Calculated properties

With HSE06, we obtain for a Ga substitutional on Si neighboring a F substitutional on C in 4H-SiC (energetically preferred configuration in each charge state) (remark: not checked against measurements) a change in formation energy at a hydrostatic volume change of -1.5% (charge 0) of 179 meV, a change in formation energy at a hydrostatic volume change of +1.5% (charge 0) of -180 meV, a change in formation energy at -2% biaxial strain in the (001) plane (charge 0) of 39 meV, a change in formation energy at +2% biaxial strain in the (001) plane (charge 0) of -201 meV, a change in formation energy at -1% strain under uniaxial stress along [100] in the most favourable orientation (charge 0) of -68 meV and a change in formation energy at +1% strain under uniaxial stress along [100] in the most favourable orientation (charge 0) of -76 meV.